First-principles data

PET-MAD-S 1.6 (machine-learned potential) gives NaAuTe in F-43m, cubic a wavenumber of the lowest-lying optical phonon at the Brillouin zone centre (negative if imaginary) of 50.45 1/cm.
LDA+SOC gives Sn2Si3 in Imm2, orthorhombic a calculated bandgap of 0.00 eV.
DFT (r2SCAN) gives MgCd5ZnTe7 in R3m, rhombohedral a lattice constant a of 4.581 Å, a lattice parameter c of 78.73 Å, a density of 5.378 g/cm3 and a mean NN distance of 2.789 Å.
HSE03 gives Ba2CuO3 in Immm, orthorhombic a wavenumber of the lowest-lying optical phonon at the Brillouin zone centre (negative if imaginary) of 88.11 1/cm.
DFT (r2SCAN) predicts that CdSnPAs in I2_12_12_1, orthorhombic ((100)-plane biaxial strain: +2%, cell clamped out of plane) has an E(ε) − E(0) of 8.556 meV atom⁻¹ and a ⟨σ∥⟩ (tension positive) of 2.432 GPa.
DFT (r2SCAN) predicts that ScIrSn in F-43m has a compression modulus of 127 GPa.
PET-OMat-S (machine-learned potential) predicts that Pt9Al2In in P-3m1 has a G_VRH of 65.60 GPa, an aggregate Young's modulus Y (VRH) of 177.6 GPa, a C11 of 301.2 GPa, a C12 of 155.8 GPa, a C13 of 145.6 GPa and a C33 of 320.3 GPa.
GW (G₀W₀@HSE06) gives TiAs2O6Cl2 in P-3, trigonal a calculated bandgap of 6.38 eV.
DFT (LDA) gives Cs2ZnGeCl6 in Fm-3m a transverse sound velocity vt of the polycrystalline aggregate of 2.292 km/s and a Debye temperature from elastic wave velocities of 259.4 K.
MACE-MPA-0 (machine-learned potential) gives HfZrSn2S8 in I-4m2, tetragonal an average volume per atom of 23.7 A^3/atom.
GAM predicts that CdCN2 in I-42d, tetragonal has an average high-frequency dielectric constant of 3.327, a n_avg (long-wavelength limit, mean over directions) of 1.824 and a birefringence (ne − no) of 0.399.
DFT (r2SCAN) gives LaPt2Cu2 in P4/mmm, tetragonal an average volume per atom of 18.6 A^3/atom.
DFT (PBEsol) gives Mg3Cd3Se2Te4 in P3m1 (-0.5% biaxial strain in the (0001) plane) (remark: without LO-TO splitting) a highest-frequency Γ mode without LO–TO splitting of 300 1/cm.
DFT (PBEsol) predicts that hcp In has a bulk resistivity at room temperature of 11.0 uOhm cm. When In (body-centered tetragonal, I4/mmm) is measured, the resistivity is 8 μΩ cm (273 K).
DFT (PBEsol) gives Ag2Ga2GeO6 in C2/m (at 3 GPa) a calculated direct gap Eg,dir of 1.047 eV.
DFT (r2SCAN) predicts that RbAuSeS2 in C2/c, monoclinic has a lattice constant a of 6.484 Å, a b-axis lattice constant of 12.68 Å, a lattice parameter c of 7.362 Å, a density of 4.834 g/cm3, a mean NN distance of 2.473 Å and a cell angle beta (conventional cell) of 105.1 degrees.